First-principles data

formula; theory; remark; binding energy of the complex (neutral pair from neutral constituents, positive if bound) [eV]
pair of substitutional O atoms on adjacent top and bottom S sites in freestanding monolayer 2H-MoS2; rev-vdW-DF2; not checked against measurements; 0.13